Formula & Space group & Theory & Result \\
\hline
C26H26S2 & P-1 & r2SCAN+rVV10 & average QTAIM atomic volume of C 9.6 Å³; average QTAIM atomic volume of H 7.0 Å³; average QTAIM atomic volume of S 25.8 Å³ \\
Nb$_2$Co$_2$AlSb & #122 & r²SCAN & stiffness coefficient c$_{11}$ 325 GPa; stiffness coefficient c$_{12}$ 98.8 GPa; stiffness coefficient c$_{13}$ 97.1 GPa; stiffness coefficient c$_{33}$ 318 GPa; stiffness coefficient c$_{44}$ 84.9 GPa; stiffness coefficient c$_{66}$ 86.2 GPa \\
TmNiAl$_4$ & #63 & r²SCAN & mean atomic volume 16.7 Å3/atom \\
RbAl(SeO4)2 & P-3m1 & HSE06 & calculated lowest direct bandgap 5.25 eV; calculated E$_g$ (with SOC) 5.22 eV \\